Calculated properties

At the PBEsol level, Co2CuAgAl4 [C222, no. 21] shows a density of states N(E) averaged over approximately E_F ± 0.4 eV of 0.171 states/eV per atom, a VRH shear modulus G of 78.94 GPa, a Hill Young's modulus E_H of 202.2 GPa, a highest phonon frequency at q = 0 for the cell used in the calculation of 482.0 cm⁻¹, an E_mix (ref. CoCuAl2 and CoAgAl2, both Cmme) of 9.987 meV atom⁻¹ and a Poisson's ratio (Voigt–Reuss–Hill average) of 0.281.
At the r2SCAN level, EuIn2 [Imma, no. 74] shows a net spin moment of 2.4 μB per atom.
At the r²SCAN+rVV10 level, a neutral Se-on-S antisite defect (Se_S) (site 1 of 2) in Pb6S2SeTe3 [C2, no. 5] (36-atom simulation cell, with respect to the elemental phases) (remark: doubtful: it includes the strain energy of another functional's geometry) shows a formation energy of 0.0 eV.
At the vdW-DF3-opt2 level, a two-dimensional structure of HfZrNbS6 [P312, no. 149] (4-layer-thick film) shows a WF of 5.6 eV.
According to SevenNet-l3i5+D3(BJ) (machine-learned potential), a sheet of TiP2O6F2 [P-3m1] (2 layers) has an energy of cleavage of 0.3 J/m².
At the r2SCAN level, a (11-20)-oriented PdNiF6 surface [R-3, no. 148] (4.9 Å thick) shows a largest local magnetic moment (spin contribution) of 1.706 μ_B.
At the PBEsol level, a (1 1 0)-oriented CoNiZn2 surface [Fm-3m, no. 225] (8.0 Å thick) shows an average nearest-neighbor distance ⟨d_NN⟩ of 2.451 Å, a height difference between the highest and lowest nuclei in the film of 6.481 Å and a shortest interatomic contact of 2.426 Å.
According to SevenNet-l3i5 (machine-learned potential), Ba6Sr2Pd [Fm-3m] has a polycrystalline P-wave velocity of 3.531 km/s, a transverse acoustic velocity v_T in polycrystalline form of 1.835 km/s and a θ_D^el of 156.1 K.
At the PBEsol+SOC level, a Mo-for-Hg substitution (Mo_Hg) in cinnabar-type mercury selenide (1 in every 12 substituted) (remark: doubtful: the moment doesn't fit the electron count, so bands are partly filled on this k-mesh) shows a total spin moment per cell of 2.217 μ_B, a largest local magnetic moment (spin contribution) of 1.787 μ_B and a maximum on-site orbital magnetic moment (absolute value) of 0.034 μ_B.
According to r2SCAN, Cs2Te3 [Cmc21, no. 36] has an atomic volume of 47 Å3/atom.
According to HSE06, a (0 1 0)-oriented Pt2GeSi2 surface [P21/m, no. 11] (5.4 Å thick) has a density of states N(E) averaged over approximately E_F ± 0.2 eV of 0.257 states/eV per atom.
According to LDA, a Na-for-Pd substitution (Na_Pd) (site 1 of 3) in vysotskite (palladium sulfide) (12.5% Na doping) (remark: doubtful) has a total spin moment per cell of 0.103 μ_B and a largest local magnetic moment (spin contribution) of 0.020 μ_B.